{"compound": "In2AgNi", "space_group": "No. 12", "method": "PET-OMat-S (machine-learned potential)", "lowest optical phonon at the zone centre (negative if imaginary) [cm⁻¹]": 30.71}